Simulation summary

| Formula | Symmetry | Case | Method | Work function [eV] |
|---|---|---|---|---|
| calcium zinc silicide (Ca₂Zn₃Si) | #69 | (111) surface, ZnSi-terminated, with 2 Ca beneath | r²SCAN | 3.57 |
| Ta₁₁Ru intermetallic | #71 | (001) surface, Ta₃Ru-terminated, with 3 Ta beneath | r²SCAN | 4.54 |